TaNbC2 [P-6m2], +1.6% biaxial strain in the (0001) plane; r2SCAN; lowest q = 0 optical phonon frequency ν_opt (minus sign if imaginary) 199.8 cm^-1
C₂SiZr [No. 160]; SevenNet-l3i5 (machine-learned potential); volume per atom 13.9 Å^3/atom